Simulation summary

Zn<sub>3</sub>RhCa<sub>3</sub> (space group P-1) by DFT-PBEsol → average DOS within approximately ±0.4 eV of the Fermi level 0.604 states/eV per atom
CsZnAs (space group P-6m2), (11-20) surface, 6.3 Å film by DFT-PBEsol → valence band maximum below the vacuum level 3.54 eV
Fe3Al, (10-10) film, about 9 Å thick ({10-10} on the underlying hexagonal axes), with Ru for the outermost Fe by MS-B86bl → work function 4.43 eV
(100)-oriented NiPdP surface (space group P4/nmm), film thickness 3.6 Å by DFT-PBEsol → average DOS within approximately ±0.2 eV of the Fermi level 0.618 states/eV per atom
(110)-oriented AlWTaTi surface (space group F-43m), film thickness 4.5 Å by DFT-HSE06 → theoretical electronic band gap 0.00 eV
Ta3Ni2 (space group I4/mmm), neutral Ta-on-Ni antisite, 25-atom cell, Ta-rich by DFT-r2SCAN → ΔE<sub>f</sub> 1.22 eV
Al<sub>5</sub>Ni<sub>2</sub>PtCo<sub>2</sub> (space group P4mm), neutral Al-on-Ni antisite (site 1 of 2), 40-atom supercell by DFT (LDA) → average DOS within approximately ±0.4 eV of the Fermi level 0.452 states/eV per atom
Ti6PtAu (space group Pm-3), neutral Ti vacancy, 32-atom cell by DFT-r2SCAN → average outward relaxation of the first-neighbor shell around the defect -0.021 Å, greatest distance moved by any host atom 0.379 Å
(010)-oriented TaZrC<sub>2</sub> surface (space group Pmmn), film thickness 6.8 Å by mBEEF → average DOS within approximately ±0.2 eV of the Fermi level 0.282 states/eV per atom
chalcopyrite CuBSe<sub>2</sub> by mBEEF → theoretical largest energy gap near the Fermi level 1.928 eV, theoretical E<sub>LUMO</sub> − E<sub>HOMO</sub> 1.928 eV
Na2CdSiSeS3 (space group Cm) by DFT-PBEsol → E<sub>f</sub> -0.88 eV atom⁻¹
(100)-oriented InTlF<sub>3</sub> surface (space group I4/mmm), film thickness 4.3 Å by HSEsol → valence band maximum below the vacuum level 7.05 eV